First-principles data

LDA run on Ag2Y3Ce [P4/mmm] (remark: doubtful: the average over energy may be far from the value at the Fermi level itself, and can even change the other way) finished: DOS near EF (about ±0.4 eV) = 1.731 states/eV per atom
optB88-vdW run on A15 SnMo3 finished: DOS near EF (about ±0.4 eV) = 0.622 states/eV per atom
HSE06 run on Zr2TiWS8 [C2/m] finished: DOS near EF (about ±0.4 eV) = 0.299 states/eV per atom
PBEsol run on ZnAgPd2 [P-1] finished: DOS near EF (about ±0.4 eV) = 0.448 states/eV per atom, ω_max(Γ) of the simulation cell = 228.2 cm^-1
LDA run on Ga2InP2Sb [Cm] finished: DOS near EF (about ±0.4 eV) = 0.078 states/eV per atom
HSE12s run on silver(II) hexafluoroantimonate (AgSb2F12) [P-1] finished: DOS near EF (about ±0.4 eV) = 0.178 states/eV per atom
r2SCAN+SOC run on PbSnAg6Ba2 [Amm2] finished: DOS near EF (about ±0.4 eV) = 0.415 states/eV per atom
PBEsol run on Sn4CoFe [I422] finished: DOS near EF (about ±0.4 eV) = 0.764 states/eV per atom, electron spin polarization in an energy window around EF = -32.41 %, ω_max(Γ) of the simulation cell = 218.9 cm^-1, highest spin magnetic moment among all atomic sites = 1.354 μ_B, alloy formation enthalpy from the I4/mcm parent compounds FeSn2 and CoSn2 = 20.36 meV atom⁻¹